Simulation summary

We ran DFT-r2SCAN on Ga₂S₂Te (I4₁md, no. 109) and found that its average volume per atom is 26.1 Å^3/atom.